1. ZnRh2Se4 [Fd-3m], Zn on Se's site, in the growth that favours it most: r2SCAN with HSE06 band edges (remark: further charges may be stable) formation energy with Fermi level in mid gap 2.18 eV
2. monoclinic Al2CaO6Si [Cc], point defect Al_Si, in the growth limit that most favours this defect: r2SCAN with HSE06 band edges (remark: further charges may be stable) formation energy with Fermi level in mid gap -1.32 eV
3. orthorhombic P4Sr3 [Fdd2], point defect N_P, 16b lattice site, (x, y, z) = (0.09, 0.17, 0.99), growth limit where this defect forms most easily: r2SCAN+rVV10 with HSE06 band edges formation energy with Fermi level in mid gap 1.73 eV
4. triclinic Ca2O10Si2SnTi [P-1], point defect H_i, in the growth limit that most favours this defect: r2SCAN with HSE06 band edges (remark: further charges may be stable) formation energy with Fermi level in mid gap 0.08 eV